Computed values

orthorhombic LaBO3 by r²SCAN+rVV10 => net moment 0.00 μB/atom
Sr12Ge3SiO8 (I23), (301) surface by r2SCAN (remark: may be polar) => surface energy 0.92 J/m2
Ti2SnN (#194) by OFR2 => energy of formation -1.18 eV/atom
LaCo2B2 (#139), (001) slab, no spin by r2SCAN => surface energy 1.59 J/m2
Sr3GeS (Pnma) by r2SCAN => energy of formation -1.31 eV/atom
Cu2CdSiS4 (P-1) by r²SCAN+rVV10 => energy of formation -0.54 eV/atom
Os2VGe (#225) by r²SCAN+rVV10 => energy of formation -0.13 eV/atom
Co3RuPd2 (P4mm) by r2SCAN => density 10.48 g/cm³, energy above competing phases 80 meV/atom, cohesive energy 4.71 eV/atom, states at Fermi level 0.62 per eV per atom
BaCu2Se2 (Pnma) by r2SCAN => binding energy of a hydrogen-like donor 12.5 meV, orbital radius of a hydrogen-like donor 33.9 Å, static permittivity that screens a point charge 16.7
Nb2RuPt (#123) by r2SCAN => density 12.56 g/cm³, energy above competing phases 41 meV/atom, cohesive energy 6.68 eV/atom, states at Fermi level 0.79 per eV per atom
RbCuWTe4 (#82) by r²SCAN+rVV10 => volume 33.1 Å³/atom
TaN2H (#160) by HSE06 => theoretical least direct gap 3.18 eV